compound; symmetry; method; result
C3H14FGe2InN2O7; P-1; r²SCAN+rVV10; bulk modulus 28 GPa
Cl6CrLiRb2; P-3m1, trigonal; r²SCAN+U+rVV10; "hull distance 0.0 meV atom⁻¹; calculated density 3.01 g/cm³"
Rb8Fe2O7; P21/c; r²SCAN+U; bulk modulus 37 GPa
CrMn2Ru5; Cm, monoclinic; r2SCAN; electronic DOS at the Fermi energy 0.90 per eV per atom
Nb3Se2Ta; C2/m, monoclinic; r2SCAN; "plasma energy ħω_p 2.45 eV; rms band velocity at the Fermi level 2.99 ×10⁵ m/s; ρλ 26.6 ×10⁻¹⁶ Ω m²; ħω_p,min 2.12 eV; maximum plasma energy ħω_p 2.82 eV; best-axis ρλ 21.2 ×10⁻¹⁶ Ω m²"
Br8CdFe2; C2/m, monoclinic; r²SCAN+U+rVV10; "effective hole mass parallel to b 1.6 m0; effective mass of holes at an angle of 20° to [101] 9.2 m0; effective mass of holes at an angle of 20° to [10−1] 9.9 m0"
Al10MgRu2; Cmcm, orthorhombic; r2SCAN; "lightness in the CIE L*a*b* color space 81; a* (CIELAB colour) -2; colour coordinate b* -2; metric chroma C*ab 3"
GaNNb2; P6_3/mmc, hexagonal; r2SCAN; average volume per atom 13.8 Å3/atom
K3MnBrF6; P4/mbm; r²SCAN+U; magnetic moment at the Mn site 2.51 Bohr magnetons
Ca2GaGe3Ni4; P-4m2, tetragonal; r2SCAN; "spectral extent of optical hyperbolicity 0.00 eV; average imaginary part of the interband relative permittivity (800–2500 nm) 35"
Al2CoMnPt2Ti2; P-4m2, tetragonal; r2SCAN; formation energy per atom -0.79 eV per atom
Al2Cs2GeSi; P4mm, tetragonal; r2SCAN; "Vzz at the Al nucleus 0.33 ×10²¹ V/m²; EFG asymmetry (Al) 0.97; size of the Al NMR quadrupolar coupling CQ 1.15 MHz; highest nuclear quadrupole resonance frequency of aluminum 0.307 MHz; Vzz at the Ge nucleus -2.89 ×10²¹ V/m²; EFG asymmetry (Ge) 0.00"